Sr5HP3O12 (No. 176) / HSE / calculated band gap Eg: 5.73 eV